DFT results

PNO2F6 [C2/m], at 2 GPa by rVV10 → lowest optical phonon at the zone centre (negative if imaginary) 46.89 cm⁻¹
In3Ga5P2As6 [R3m], at 3 GPa by MACE-MPA-0 (machine-learned potential) → lowest optical phonon at the zone centre (negative if imaginary) 23.98 cm⁻¹
Ge2BiSbS5 [Cm] by PET-MAD-S 1.6 (machine-learned potential) → lowest optical phonon at the zone centre (negative if imaginary) -122.2 cm⁻¹
Pd2 W1 [Immm] by DFT-r2SCAN → lowest optical phonon at the zone centre (negative if imaginary) 116.5 cm⁻¹
Au1 C4 Cu1 Rb2 [Pmmm] by Hartree-Fock+SOC → lowest optical phonon at the zone centre (negative if imaginary) 27.56 cm⁻¹
Al1 As3 Ga3 P1 [Pmm2] by DFT-PBEsol → lowest optical phonon at the zone centre (negative if imaginary) 66.98 cm⁻¹
CaPbC4N4S4 [C2] by DFT-PBEsol → lowest optical phonon at the zone centre (negative if imaginary) 42.56 cm⁻¹, mean electronic relative permittivity 4.838, long-wavelength refractive index (mean over directions) 2.200
Cu2 Ga1 Rh1 [P4/mmm] by MACE-MPA-0 (machine-learned potential) → lowest optical phonon at the zone centre (negative if imaginary) 123.8 cm⁻¹